{"compound": "Cs2KCr3Te6", "space_group": "C2/m, #12", "method": "vdW-DF-cx", "remark": "doubtful: it includes the strain energy of another functional's geometry", "alloy formation enthalpy from the R-3m parent compounds CsCrTe2 and KCrTe2 [meV/atom]": 7.682}